First-principles data

formula; case; theory; remark; net s spin on the atom (in its PAW sphere) [electrons]; net p spin on the atom (in its PAW sphere) [electrons]
amorphous InGaZnO4; "O atom (neighbours Zn at 1.97 Å (which has 5 O), In at 2.17 Å (4 O), In at 2.17 Å (5 O), In at 2.21 Å (5 O); 3.07 Å from the defect) at an O vacancy (charge +1; the missing O was bonded to 2 In, 1 Ga and 1 Zn; nearest metals In at 2.1 Å, In at 2.2 Å, Ga at 2.4 Å, Zn at 2.5 Å and In at 3.2 Å)"; DFT-r2SCAN; "a learned potential made the glass; this form is never the stable one in HSE06"; 0.009; 0.071